Computed values

Task: estimate the r2SCAN result for a Ga atom (bonded to 4 O; to 5 O without the defect; 3.31 Å from the defect) at an O vacancy with one H 2.3 Å away (charge -1; as H on metal; the missing O was bonded to 1 In and 3 Ga; the metals nearest to the vacant site are Ga at 1.6 Å, Ga at 1.7 Å, Ga at 2.3 Å, In at 2.7 Å and Ga at 3.3 Å) in amorphous In-Ga mixed oxide with a molar In-to-Ga ratio of 1:2 (remark: such values missed their lab check; a learned potential made the glass; metals trap two of the electrons, and in HSE06 such forms are almost never as stable as charge +1).
Answer: quadrupole coupling C_Q of ⁷¹Ga -14.2 MHz and field-gradient asymmetry η 0.71